Computed values

At the DFT (r2SCAN) level, monoclinic Mo₆Os (space group C2/m) shows a magnetic moment of 0.00 μB/atom.
According to r2SCAN+D4, monoclinic YSc₃Hf₅Ge₈Se₂₄ (space group Cm) has a magnetic moment of 0.00 μB/atom.